Simulation summary

crystal; case; functional; remark; result
homogeneous gas reaction in which GeH₄ and TiCl₄ swap ligands to yield GeH₃Cl and TiHCl₃; -; ωB97M-V//ωB97X-D3(BJ); -; "quantum tunnelling correction factor at 100 °C from the Eckart model for the highest transition state 1; quantum tunnelling correction factor at 200 °C from the Eckart model for the highest transition state 1; quantum tunnelling correction factor at 300 °C from the Eckart model for the highest transition state 1; quantum tunnelling correction factor at 400 °C from the Eckart model for the highest transition state 1"
homogeneous gas reaction in which AlH₂(CH₃) and SiH₄ swap ligands to yield AlH₃ and SiH₃CH₃; -; ωB97M-V//ωB97X-D3(BJ); -; "quantum tunnelling correction factor at 100 °C from the Eckart model for the highest transition state 1.1; quantum tunnelling correction factor at 200 °C from the Eckart model for the highest transition state 1.1; quantum tunnelling correction factor at 300 °C from the Eckart model for the highest transition state 1; quantum tunnelling correction factor at 400 °C from the Eckart model for the highest transition state 1"
CuI + SiCl₃ → Cu + SiCl₃I abstraction channel in the gas phase; -; ωB97M-V//ωB97X-D3(BJ); -; "quantum tunnelling correction factor at 100 °C from the Eckart model for the highest transition state 1; quantum tunnelling correction factor at 200 °C from the Eckart model for the highest transition state 1; quantum tunnelling correction factor at 300 °C from the Eckart model for the highest transition state 1; quantum tunnelling correction factor at 400 °C from the Eckart model for the highest transition state 1"
gas-phase ligand exchange Pt(CH₃)₂(cod) + BCl₃ ⟶ Pt(CH₃)Cl(cod) + BCl₂CH₃; cod: 1,5-cyclooctadiene; ωB97M-V//ωB97X-D3(BJ); -; "quantum tunnelling correction factor at 100 °C from the Eckart model for the highest transition state 1; quantum tunnelling correction factor at 200 °C from the Eckart model for the highest transition state 1; quantum tunnelling correction factor at 300 °C from the Eckart model for the highest transition state 1; quantum tunnelling correction factor at 400 °C from the Eckart model for the highest transition state 1"
the gas-phase protolysis Rh(CH2CHCHCH2)Cp + HI → Rh(CH2CHCHCH2)I + CpH; -; ωB97M-V//ωB97X-D3(BJ); -; "quantum tunnelling correction factor at 100 °C from the Eckart model for the highest transition state 1; quantum tunnelling correction factor at 200 °C from the Eckart model for the highest transition state 1; quantum tunnelling correction factor at 300 °C from the Eckart model for the highest transition state 1; quantum tunnelling correction factor at 400 °C from the Eckart model for the highest transition state 1"
protolytic elimination of HF from WOF₄ + PH₃ to form WO(PH₂)F₃ in the gas phase; -; ωB97M-V//ωB97X-D3(BJ); -; "quantum tunnelling correction factor at 100 °C from the Eckart model for the highest transition state 2; quantum tunnelling correction factor at 200 °C from the Eckart model for the highest transition state 1.6; quantum tunnelling correction factor at 300 °C from the Eckart model for the highest transition state 1.4; quantum tunnelling correction factor at 400 °C from the Eckart model for the highest transition state 1.2"
protolytic elimination of HCl from Nb(CH₃)₃Cl₂ + HI to form Nb(CH₃)₃ClI in the gas phase; -; ωB97M-V//ωB97X-D3(BJ); -; "quantum tunnelling correction factor at 100 °C from the Eckart model for the highest transition state 1.1; quantum tunnelling correction factor at 200 °C from the Eckart model for the highest transition state 1.1; quantum tunnelling correction factor at 300 °C from the Eckart model for the highest transition state 1; quantum tunnelling correction factor at 400 °C from the Eckart model for the highest transition state 1"
gas-phase protolysis Ni(CH2CHCH2)Cp + CH3CH(CH3)OH → Ni(CH3CH(CH3)O)Cp + CH3CHCH2; -; ωB97M-V//ωB97X-D3(BJ); -; "Eckart tunnelling correction κ (triplet path, highest transition state, 100 °C) 4.7; Eckart tunnelling correction κ (triplet path, highest transition state, 200 °C) 2.5; Eckart tunnelling correction κ (triplet path, highest transition state, 300 °C) 1.8; Eckart tunnelling correction κ (triplet path, highest transition state, 400 °C) 1.6"
the gas-phase ligand exchange Pt(CH3)3Cp + Al(CH3)3 → Pt(CH3)4 + Al(CH3)2Cp; -; ωB97M-V//ωB97X-D3(BJ); -; "quantum tunnelling correction factor at 100 °C from the Eckart model for the highest transition state 1; quantum tunnelling correction factor at 200 °C from the Eckart model for the highest transition state 1; quantum tunnelling correction factor at 300 °C from the Eckart model for the highest transition state 1; quantum tunnelling correction factor at 400 °C from the Eckart model for the highest transition state 1"
homogeneous gas reaction in which TiI₄ and In(CH₃)₃ swap ligands to yield Ti(CH₃)I₃ and In(CH₃)₂I; -; ωB97M-V//ωB97X-D3(BJ); -; "quantum tunnelling correction factor at 100 °C from the Eckart model for the highest transition state 1; quantum tunnelling correction factor at 200 °C from the Eckart model for the highest transition state 1; quantum tunnelling correction factor at 300 °C from the Eckart model for the highest transition state 1; quantum tunnelling correction factor at 400 °C from the Eckart model for the highest transition state 1"
homogeneous gas reaction in which WOCl₄ and Ga(CH₃)₃ swap ligands to yield WO(CH₃)Cl₃ and Ga(CH₃)₂Cl; -; ωB97M-V//ωB97X-D3(BJ); -; "quantum tunnelling correction factor at 100 °C from the Eckart model for the highest transition state 1; quantum tunnelling correction factor at 200 °C from the Eckart model for the highest transition state 1; quantum tunnelling correction factor at 300 °C from the Eckart model for the highest transition state 1; quantum tunnelling correction factor at 400 °C from the Eckart model for the highest transition state 1"
abstraction reaction (EtCp)Ir(CO)2 + CH₃ -> Ir(cyclo[C(CH₂CH₂)CHCHCHCH])(CO)₂ + CH₄ (gas phase); -; ωB97M-V//ωB97X-D3(BJ); -; "quantum tunnelling correction factor at 100 °C from the Eckart model for the highest transition state 15; quantum tunnelling correction factor at 200 °C from the Eckart model for the highest transition state 4.7; quantum tunnelling correction factor at 300 °C from the Eckart model for the highest transition state 2.7; quantum tunnelling correction factor at 400 °C from the Eckart model for the highest transition state 2.1"
MoOF₄(g) + CH₃CH(CH₃)OH(g) → MoO(CH₃CH(CH₃)O)F₃(g) + HF(g); -; ωB97M-V//ωB97X-D3(BJ); -; "quantum tunnelling correction factor at 100 °C from the Eckart model for the highest transition state 0.90; quantum tunnelling correction factor at 200 °C from the Eckart model for the highest transition state 0.91; quantum tunnelling correction factor at 300 °C from the Eckart model for the highest transition state 0.92; quantum tunnelling correction factor at 400 °C from the Eckart model for the highest transition state 0.92"
the gas-phase protolysis SiH3N(CH3)2 + PH3 → CH3N(CH3)SiH2PH2 + H2; -; ωB97M-V//ωB97X-D3(BJ); -; "quantum tunnelling correction factor at 100 °C from the Eckart model for the highest transition state 2.9; quantum tunnelling correction factor at 200 °C from the Eckart model for the highest transition state 1.8; quantum tunnelling correction factor at 300 °C from the Eckart model for the highest transition state 1.5; quantum tunnelling correction factor at 400 °C from the Eckart model for the highest transition state 1.3"
protolytic elimination of CH₄ from SiH(CH₃)₃ + H₂ to form SiH₂(CH₃)₂ in the gas phase; -; ωB97M-V//ωB97X-D3(BJ); -; "quantum tunnelling correction factor at 100 °C from the Eckart model for the highest transition state 9.5; quantum tunnelling correction factor at 200 °C from the Eckart model for the highest transition state 3.1; quantum tunnelling correction factor at 300 °C from the Eckart model for the highest transition state 2; quantum tunnelling correction factor at 400 °C from the Eckart model for the highest transition state 1.6"
the gas-phase protolysis SiCl(CH3)3 + CH3CH2OH → Si(CH3)3(OCH2CH3) + HCl; -; ωB97M-V//ωB97X-D3(BJ); -; "quantum tunnelling correction factor at 100 °C from the Eckart model for the highest transition state 1; quantum tunnelling correction factor at 200 °C from the Eckart model for the highest transition state 1; quantum tunnelling correction factor at 300 °C from the Eckart model for the highest transition state 1; quantum tunnelling correction factor at 400 °C from the Eckart model for the highest transition state 1"
vapor-phase reaction of (acetylacetonato)(1,5-cyclooctadiene)iridium with CH₃OH yielding IrH(CH₃O)(acac)(cod); acac: acetylacetonate, cod: 1,5-cyclooctadiene; ωB97M-V//ωB97X-D3(BJ); -; "quantum tunnelling correction factor at 100 °C from the Eckart model for the highest transition state 3.4; quantum tunnelling correction factor at 200 °C from the Eckart model for the highest transition state 2; quantum tunnelling correction factor at 300 °C from the Eckart model for the highest transition state 1.6; quantum tunnelling correction factor at 400 °C from the Eckart model for the highest transition state 1.4"
the gas-phase protolysis AlH(CH3)2 + CH3CH(CH3)OH → AlH(CH3CH(CH3)O)(CH3) + CH4; -; ωB97M-V//ωB97X-D3(BJ); -; "quantum tunnelling correction factor at 100 °C from the Eckart model for the highest transition state 1; quantum tunnelling correction factor at 200 °C from the Eckart model for the highest transition state 1; quantum tunnelling correction factor at 300 °C from the Eckart model for the highest transition state 1; quantum tunnelling correction factor at 400 °C from the Eckart model for the highest transition state 1"
the gas-phase protolysis WOCl3I + HI → WOCl2I2 + HCl; -; ωB97M-V//ωB97X-D3(BJ); -; "quantum tunnelling correction factor at 100 °C from the Eckart model for the highest transition state 1.1; quantum tunnelling correction factor at 200 °C from the Eckart model for the highest transition state 1.1; quantum tunnelling correction factor at 300 °C from the Eckart model for the highest transition state 1; quantum tunnelling correction factor at 400 °C from the Eckart model for the highest transition state 1"
the gas-phase protolysis MoO2(acac)2 + (CH3)3CNH2 → MoO2((CH3)3CNH)(acac) + Hacac; Hacac: acetylacetone (enol), acac: acetylacetonate; ωB97M-V//ωB97X-D3(BJ); -; "quantum tunnelling correction factor at 100 °C from the Eckart model for the highest transition state 1; quantum tunnelling correction factor at 200 °C from the Eckart model for the highest transition state 1; quantum tunnelling correction factor at 300 °C from the Eckart model for the highest transition state 1; quantum tunnelling correction factor at 400 °C from the Eckart model for the highest transition state 1"
the gas-phase ligand exchange TaH2Br3 + SiH4 → TaH3Br2 + SiH3Br; -; ωB97M-V//ωB97X-D3(BJ); -; "quantum tunnelling correction factor at 100 °C from the Eckart model for the highest transition state 1; quantum tunnelling correction factor at 200 °C from the Eckart model for the highest transition state 1; quantum tunnelling correction factor at 300 °C from the Eckart model for the highest transition state 1; quantum tunnelling correction factor at 400 °C from the Eckart model for the highest transition state 1"
Ir(acac)(cod) + SiHCl₃ → Ir(SiCl₃)(cod) + Hacac (gas phase); Hacac: acetylacetone (enol), acac: acetylacetonate, cod: 1,5-cyclooctadiene; ωB97M-V//ωB97X-D3(BJ); -; "quantum tunnelling correction factor at 100 °C from the Eckart model for the highest transition state 1; quantum tunnelling correction factor at 200 °C from the Eckart model for the highest transition state 1; quantum tunnelling correction factor at 300 °C from the Eckart model for the highest transition state 1; quantum tunnelling correction factor at 400 °C from the Eckart model for the highest transition state 1"
the gas-phase protolysis TiI4 + CH3SH → Ti(CH3S)I3 + HI; -; ωB97M-V//ωB97X-D3(BJ); -; "quantum tunnelling correction factor at 100 °C from the Eckart model for the highest transition state 1.1; quantum tunnelling correction factor at 200 °C from the Eckart model for the highest transition state 1; quantum tunnelling correction factor at 300 °C from the Eckart model for the highest transition state 1; quantum tunnelling correction factor at 400 °C from the Eckart model for the highest transition state 1"
gas-phase protolysis NiCp2 + PH3 → Ni(PH2)Cp + CpH; -; ωB97M-V//ωB97X-D3(BJ); -; "quantum tunnelling correction factor at 100 °C from the Eckart model for the highest transition state 2.4; quantum tunnelling correction factor at 200 °C from the Eckart model for the highest transition state 1.7; quantum tunnelling correction factor at 300 °C from the Eckart model for the highest transition state 1.4; quantum tunnelling correction factor at 400 °C from the Eckart model for the highest transition state 1.3"
gas-phase protolysis Rh(MeCp)(chd) + HBr → Rh(chd)Br + MeCpH; MeCpH: 1-methylcyclopentadiene, chd: 1,3-cyclohexadiene; ωB97M-V//ωB97X-D3(BJ); -; "quantum tunnelling correction factor at 100 °C from the Eckart model for the highest transition state 1; quantum tunnelling correction factor at 200 °C from the Eckart model for the highest transition state 1; quantum tunnelling correction factor at 300 °C from the Eckart model for the highest transition state 1; quantum tunnelling correction factor at 400 °C from the Eckart model for the highest transition state 1"
CpNiNO + HCl → NiCl(NO) + CpH (gas phase); -; ωB97M-V//ωB97X-D3(BJ); spin-contaminated; "quantum tunnelling correction factor at 100 °C from the Eckart model for the highest transition state 1; quantum tunnelling correction factor at 200 °C from the Eckart model for the highest transition state 1; quantum tunnelling correction factor at 300 °C from the Eckart model for the highest transition state 1; quantum tunnelling correction factor at 400 °C from the Eckart model for the highest transition state 1"
the gas-phase protolysis MoHCp2(OH) + H2O → MoCp2(OH)2 + H2; -; ωB97M-V//ωB97X-D3(BJ); -; "quantum tunnelling correction factor at 100 °C from the Eckart model for the highest transition state 2.8; quantum tunnelling correction factor at 200 °C from the Eckart model for the highest transition state 1.8; quantum tunnelling correction factor at 300 °C from the Eckart model for the highest transition state 1.5; quantum tunnelling correction factor at 400 °C from the Eckart model for the highest transition state 1.3"
the gas-phase protolysis SnCl3I + HI → SnCl2I2 + HCl; -; ωB97M-V//ωB97X-D3(BJ); -; "quantum tunnelling correction factor at 100 °C from the Eckart model for the highest transition state 1.4; quantum tunnelling correction factor at 200 °C from the Eckart model for the highest transition state 1.2; quantum tunnelling correction factor at 300 °C from the Eckart model for the highest transition state 1.1; quantum tunnelling correction factor at 400 °C from the Eckart model for the highest transition state 1.1"
gas-phase addition MoO2Cl2 + SiCl(CH3)3 → MoO(Si(CH3)3(O))Cl3; -; ωB97M-V//ωB97X-D3(BJ); -; "quantum tunnelling correction factor at 100 °C from the Eckart model for the highest transition state 1; quantum tunnelling correction factor at 200 °C from the Eckart model for the highest transition state 1; quantum tunnelling correction factor at 300 °C from the Eckart model for the highest transition state 1; quantum tunnelling correction factor at 400 °C from the Eckart model for the highest transition state 1"
the gas-phase ligand exchange MoOF4 + BCl3 → MoOClF3 + BCl2F; -; ωB97M-V//ωB97X-D3(BJ); -; "quantum tunnelling correction factor at 100 °C from the Eckart model for the highest transition state 1; quantum tunnelling correction factor at 200 °C from the Eckart model for the highest transition state 1; quantum tunnelling correction factor at 300 °C from the Eckart model for the highest transition state 1; quantum tunnelling correction factor at 400 °C from the Eckart model for the highest transition state 1"
gas-phase oxidative addition Mo(EtCp)2 + SiH4 → MoH(EtCp)2(SiH3); -; ωB97M-V//ωB97X-D3(BJ); spin-contaminated; "Eckart tunneling correction factor for the highest transition state on the singlet pathway at 100 °C 1; Eckart tunneling correction factor for the highest transition state on the singlet pathway at 200 °C 1; Eckart tunneling correction factor for the highest transition state on the singlet pathway at 300 °C 1; Eckart tunneling correction factor for the highest transition state on the singlet pathway at 400 °C 1"
reaction Si(CH₃)₂(N(CH₃)₂)(NH₂)(g) + NH₃(g) → Si(CH₃)(N(CH₃)₂)(NH₂)₂(g) + CH₄(g); -; ωB97M-V//ωB97X-D3(BJ); -; "quantum tunnelling correction factor at 100 °C from the Eckart model for the highest transition state 2.2; quantum tunnelling correction factor at 200 °C from the Eckart model for the highest transition state 1.6; quantum tunnelling correction factor at 300 °C from the Eckart model for the highest transition state 1.4; quantum tunnelling correction factor at 400 °C from the Eckart model for the highest transition state 1.2"